First-principles data

ordered Zr$_{0.2}$Ti$_{0.8}$S$_2$ (P$\bar{3}$m1, No. 164) | rVV10 (remark: doubtful: the average over energy may be far from the value at the Fermi level itself, and can even change the other way) | mean density of states in a window of roughly ±0.4 eV centred on E$_F$: 0.252 states/eV per atom
MoRu$_2$ (0001) surface (P6$_3$/mmc, No. 194), 13.0 Å film | HSEsol (remark: doubtful: it includes the strain energy of another functional's geometry) | surface energy γ: 2.34 J/m^2
Mo$_5$V$_3$ (Im$\bar{3}$m, No. 229) | r²SCAN | unit cell dimension a: 6.166 Å
iron platinum (100) surface (C2/m, No. 12), 4.3 Å film | MEAM (force field) | surface energy γ: 2.32 J/m^2
zinc-blende Si$_{0.5}$Ge$_{0.5}$ (F$\bar{4}$3m, No. 216), vanadium substitutional on silicon, 1 in 27 | r2SCAN+rVV10 (remark: doubtful: the moment doesn't fit the electron count, so bands are partly filled on this k-mesh) | calculated largest E$_g$ near the Fermi energy: 0.721 eV | calculated ε(lowest unoccupied) − ε(highest occupied): 0.000 eV; vs measured: Si0.5Ge0.5 (alloy, amorphous): optical gap = 1.45 eV (film, hydrogenated a-Si,Ge:H, about 50 at.% Ge, glow discharge, Tauc plot)
α-quartz germania, rhodium substitutional on germanium, 16.7% Rh | optB86b-vdW | calculated ε(lowest unoccupied) − ε(highest occupied): 0.523 eV
B$_4$OsPu (010) surface (Cmmm, No. 65), 9.4 Å film | HSE06 (remark: not the ground state) | calculated energy gap: 0.00 eV
Ag$_2$CaF$_8$Ge (010) surface (Cmmm, No. 65), 3.8 Å film | PBEsol | calculated E$_g$^dir: 2.168 eV
molybdenum disilicide, (101)-oriented film, about 12 Å thick, with As for the outermost Si | WC | mean density of states in a window of roughly ±0.2 eV centred on E$_F$: 0.222 states/eV per atom
InGaS2Se (Cmc21), sheet, 1 layer | HSEsol | calculated E$_g$^dir: 2.997 eV
In$_3$La$_3$Zn$_8$ (C2/m, No. 12), cadmium substitutional on indium (8-fold site), 1 in 6 | BEEF-vdW (remark: doubtful: it includes the strain energy of another functional's geometry) | substitution energy: 0.10 eV
L12 MnPt$_3$ (Pm$\bar{3}$m, No. 221) | HSE12 (remark: doubtful) | spin polarization P close to the Fermi level: 7.75 %
ordered Sn$_{0.5}$Ge$_{0.25}$Si$_{0.25}$ (10$\bar{1}$0) surface (P$\bar{3}$m1, No. 164), 3.7 Å film, hydrogen-capped | r²SCAN | valence band maximum below the vacuum level: 4.48 eV
americium oxychloride (100) surface (P4/nmm, No. 129), 5.9 Å film | r²SCAN (remark: doubtful: it includes the strain energy of another functional's geometry) | surface energy γ: 0.87 J/m^2
zinc-blende mercuric selenide, calcium substitutional on mercury, 1 in 16 | r2SCAN+SOC | substitution energy: -3.25 eV
AgCu$_5$O$_2$ (Cm, No. 8) | PBEsol | θ$_D$ from the mean sound velocity: 259.4 K
wolframite-type scandium tantalate, cadmium substitutional on scandium, 1 in 4 | HSE06 (remark: doubtful: the run may have ended in a false, metastable or unconverged electronic or spin state) | substitution energy: 9.38 eV
PtPdSi2 (Pmc21), (010) surface, 18.0 Å film | PBEsol | surface energy γ: 2.24 J/m^2
Cu$_4$MnSe$_4$ (I$\bar{4}$2m, No. 121) | TM (remark: doubtful: it includes the strain energy of another functional's geometry) | formation energy per atom: -0.14 eV per atom
UPtGa5 (P4/mmm), Al substituting for Ga (12-fold site), 5% Al | PBEsol (remark: not the ground state) | unit cell dimension a: 4.296 Å | c: 6.723 Å | average of the 12 shortest interatomic distances from the doping site: 2.942 Å | change in average atomic volume: 0.021 %
S$_4$SnTi (Pnc2, No. 30), indium substitutional on tin, 1 in 4 | r²SCAN | mean density of states in a window of roughly ±0.4 eV centred on E$_F$: 0.365 states/eV per atom
PdVW (P4/nmm, No. 129) | PBEsol | mean density of states in a window of roughly ±0.4 eV centred on E$_F$: 0.747 states/eV per atom
TmHg (Pm-3m), (110) surface, 5.2 Å film | PBEsol | vacuum work function: 3.35 eV
U2W (I4/mmm), (100) surface, 5.1 Å film | r²SCAN | surface energy γ: 2.37 J/m^2
Ca3Cu2O5 (Immm), (010) surface, 7.6 Å film | PBEsol | vacuum work function: 4.14 eV
Cd$_3$Hg$_2$S$_7$Zn$_2$ (R3m, No. 160) | PBEsol | elastic tensor component C$_{13}$: 46.80 GPa | elastic tensor component C$_{33}$: 113.2 GPa | elastic tensor component C$_{44}$: 17.00 GPa | Poisson's ratio ν$_H$ in the Hill approximation: 0.362
rock-salt thorium monocarbide (001) surface, 7.9 Å film | PBEsol | surface energy γ: 1.05 J/m^2
NSSb (P2$_1$/c, No. 14) | rev-vdW-DF2 | average distance between S and its 2 nearest neighbours: 2.494 Å
SnZrS3 (Pnma), (010) surface, 5.5 Å film | r²SCAN | electron affinity (EA): 4.23 eV
AgInSr (10$\bar{1}$0) surface (P$\bar{6}$2m, No. 189), 20.2 Å film | PBEsol | mean density of states in a window of roughly ±0.2 eV centred on E$_F$: 0.594 states/eV per atom
Ca2PdCuP2 (P-6m2), neutral O interstitial, 24-atom cell, from the pure elements | SevenNet-0 (machine-learned potential) | E$_{form}$: -2.16 eV
Ni$_3$Rh (100) surface (I4/mmm, No. 139), 7.1 Å film | r²SCAN (remark: doubtful: it includes the strain energy of another functional's geometry) | surface energy γ: 2.43 J/m^2